First-principles data

Compound; Case; Theory; Remark; Initial-state O 1s core-level binding energy shift relative to the O average in the defect-free film [eV]; Initial-state ΔBE(O 1s) vs. the same atom without the defect [eV]
low-density amorphous structure of InGaZnO4 at 4.75 grams per cubic centimetre; "O atom (bonded to 2 In, 1 Ga and 1 Zn; 3.91 Å from the defect) at interstitial H (charge +1; as a hydroxyl; nearest metals In at 2.6 Å, In at 2.6 Å, In at 3.0 Å, Ga at 3.0 Å and Zn at 3.3 Å)"; r2SCAN; "not checked against measurements; a learned potential made the glass; without the cell's charged background, about 0.2 eV higher per unit of positive charge; with the core hole its sign may differ"; 0.25; 0.35